{"compound": "PtSbS", "space_group": "P2_13", "method": "PBE", "crystallographic density Dx [g/cm³]": 9.38, "E_compound − E_competing phases [meV per atom]": 26, "cohesion energy [eV atom⁻¹]": 4.16, "D(EF) [per eV per atom]": 0.47}
{"compound": "Na4Fe2ZnAs4", "space_group": "I-42m", "method": "r²SCAN+rVV10", "maximum atomic magnetic moment μ_max [μB]": 3.23, "μ_0M_s [T]": 0.00, "min(E_non-FM) − EFM [meV per magnetic atom]": -360}